Al$_{2}$PSb [P$\bar{4}$m2, #115], +1.2% uniaxial deformation along [110]; PET-OMat-S+D3(BJ) (machine-learned potential); κ$_{l}$,avg (300 K): 31.90 W/m-K; lattice thermal conductivity perpendicular to the c axis at 300 K: 34.93 W/m-K; c-axis lattice thermal conductivity at 300 K: 25.83 W/m-K; lattice thermal conductivity (κ$_{xx}$ + κ$_{yy}$ + κ$_{zz}$)/3 at 300 K with one isotope per element: 32.56 W/m-K